{"formula": "Hf2Zr5TaN8", "sg": "P1", "case": "O substituting for N (site 8 of 8), 1 in 16", "xc": "BEEF-vdW", "remark": "doubtful: it includes the strain energy of another functional's geometry", "substitutional energy [eV]": -1.81}
{"formula": "SrY2Sn9", "sg": "#123", "case": "Hf on the Y site, 1 out of 4", "xc": "GAM", "remark": "doubtful: it includes the strain energy of another functional's geometry", "substitutional energy [eV]": 2.22}
{"formula": "CaCuSb", "sg": "#194", "case": "Bi on the Ca site, 1 out of 8", "xc": "DFT-LDA", "substitutional energy [eV]": 3.37}
{"formula": "ScGaAl", "sg": "#62", "case": "(010) surface plane, slab thickness = 8.1 Å", "xc": "HSE06 hybrid DFT", "remark": "doubtful: it includes the strain energy of another functional's geometry", "surface energy γ [J/m²]": 1.43}
{"formula": "WMo2ReSe8", "sg": "Pm", "case": "sheet, 1 layer", "xc": "HSE06+D3(BJ)", "near-Fermi-level density of states (DOS, window half-width ≈ 0.2 eV) [states/eV per atom]": 0.111}
{"formula": "MgScGa", "sg": "#194", "case": "neutral Ga vacancy, 36-atom supercell, referenced to the pure elements", "xc": "PET-OMat-S (machine-learned potential)", "ΔEf [eV]": 1.97}
{"formula": "V4Rh4Co", "sg": "#139", "case": "Au on the Rh site, 1 out of 12", "xc": "r2SCAN meta-GGA", "substitutional energy [eV]": 1.16}
{"formula": "B2 PdCu", "sg": "#221", "case": "Mo on the Pd site, 1 out of 16", "xc": "DFT (PBEsol)", "a [Å]": 2.963, "mean dopant-site bond length (CN = 8) [Å]": 2.578, "atomic volume change ΔΩ/Ω0 [%]": 0.073}